r2SCAN+rVV10 gives a vacuum-separated Hf0.5Zr0.5O2 (112) slab containing 8 cation planes and constructed from the tetragonal structure (space group P42/nmc) (indexed with a = 3.6 Å, b = 3.6 Å, c = 5.2 Å, alternating Hf/Zr planes, +1.5% in-plane biaxial strain, unpassivated) (remark: not checked against measurements; it may have no barrier to the lower form; only metastable) a bond length averaged over cation layer 1 as counted from each of the two surfaces of 2.038 Å, a bond length averaged over cation layer 2 as counted from each of the two surfaces of 2.107 Å, a bond length averaged over cation layer 3 as counted from each of the two surfaces of 2.162 Å and a bond length averaged over cation layer 4 as counted from each of the two surfaces of 2.125 Å.
r2SCAN+rVV10 predicts that a free-standing (201) film of 7 cation layers cut from antipolar orthorhombic (Pbca) HfO2 (indexed on a 10.0 × 5.2 × 5.0 Å cell, bare) (remark: not checked against measurements) has a bond length averaged over cation layer 1 as counted from each of the two surfaces of 2.047 Å, a bond length averaged over cation layer 2 as counted from each of the two surfaces of 2.131 Å, a bond length averaged over cation layer 3 as counted from each of the two surfaces of 2.148 Å and a bond length averaged over cation layer 4 as counted from each of the two surfaces of 2.142 Å.